Computed values

formula	symmetry	functional	remark	result
GaInO₃	R3̄c, no. 167	PBE	doubtful	directional harmonic mean hole mass ⟨1/m_h*⟩⁻¹ 1.352 m_e
IrNiGe	Amm2, no. 38	MACE-MPA-0 (machine-learned potential)	-	volume per atom 13.6 Å^3/atom